Compound & Symmetry & System & Theory & Remark & Result \\
\hline
CoAl & Pm3̄m & stretched along [221], otherwise unconstrained & r²SCAN & run without spin, though a magnetic state lies lower at the highest stress & transverse strain (along [1-10], at 15% tensile strain) -1.7 % \\
0.25 ML O(fcc)/Ir(111)-(2×2) & - & Nb atom (bonded to 5 Cl, and to O of the surface) of intact adsorbed NbCl5, coverage 0.98 × 10¹⁴ cm⁻² & r2SCAN ΔSCF on r2SCAN+rVV10 geometries & its lab check passed, but had no case like this; partly dissociated, with a bond stretched by over 18%; its calibration, in a metal, may not carry over; at best metastable, as a reacted form is lower; a bond of the surface opens; less sure for a transition metal in a compound & core-level Nb 3d5/2 binding energy (from the Fermi level, calibrated to one measured line) 205.46 eV \\